Calculated properties

We ran PBE+D3(BJ) on CdHgPCl [No. 25] (-2.4% biaxial strain in the (010) plane) and found that its elastic strain energy is 6.565 meV/atom and its mean in-plane normal stress in the tension-positive convention is -1.599 GPa. When ordered In0.75Ga0.25P0.25As0.75 [No. 160] (+3% uniaxial strain along [11-20], other dimensions held) is calculated with PW91, the elastic strain energy is 6.722 meV/atom and the uniaxial stress σ (positive in tension) is 2.500 GPa. When Na3SbS4 [I-43m] (+6.75% shear strain between [001] and [110]) is calculated with MACE-MPA-0+D3(BJ) (machine-learned potential), the elastic strain energy is 1.837 meV/atom and the shear component of the stress tensor is 0.405 GPa. We ran Stillinger-Weber (force field) on ordered Cd0.75Zn0.25S0.25Se0.75 [No. 8] (+1% biaxial strain in the (001) plane) and found that its elastic strain energy is 1.820 meV/atom and its mean in-plane normal stress in the tension-positive convention is 1.135 GPa. When hexagonal-diamond germanium [No. 194] (+1.6% uniaxial strain along [11-20]) is calculated with DFT-r2SCAN, the elastic strain energy is 2.349 meV/atom and the uniaxial stress σ (positive in tension) is 2.075 GPa. When ordered W0.5Mo0.5 [No. 65] (+1% biaxial strain in the (100) plane) is calculated with DFT-r2SCAN (remark: doubtful: it includes the strain energy of another functional's geometry), the elastic strain energy is -1.711 meV/atom. When HfTiO4 [P21] (+1.6% biaxial strain in the (001) plane, other dimensions held) is calculated with PET-OMat-S (machine-learned potential), the elastic strain energy is 7.788 meV/atom and the mean in-plane normal stress in the tension-positive convention is 6.844 GPa. We ran PBEsol+U on LaAgTi2O6 [No. 123] (+3.6% biaxial strain in the (001) plane, other dimensions held) and found that its elastic strain energy is 38.65 meV/atom and its mean in-plane normal stress in the tension-positive convention is 13.22 GPa. When 19H-silicon carbide (+1.5% biaxial strain in the (0001) plane) is calculated with PET-MAD-S 1.6+D3(BJ) (machine-learned potential), the elastic strain energy is 7.810 meV/atom and the mean in-plane normal stress in the tension-positive convention is 7.932 GPa. When KTaO3 [Pm-3m] (-4.5% uniaxial strain along [111], other dimensions held) is calculated with rVV10, the elastic strain energy is 28.74 meV/atom and the uniaxial stress σ (positive in tension) is -15.95 GPa. When ordered Ta0.5Nb0.5P [No. 44] (+3% biaxial strain in the (100) plane, other dimensions held) is calculated with DFT-PBE, the elastic strain energy is 36.39 meV/atom and the mean in-plane normal stress in the tension-positive convention is 11.37 GPa. We ran PET-OMAD-S (machine-learned potential) on a 2D sheet of germanium monosulfide (+2.4% uniaxial strain in its plane, at right angles to a shortest lattice vector) and found that its elastic strain energy is 0.836 meV/atom and its uniaxial stress (tension positive) is 0.233 N/m.